DFT (r2SCAN) run on Ta2WGeSi4 [Pmm2] finished: ΔE_f = 0.13 eV per atom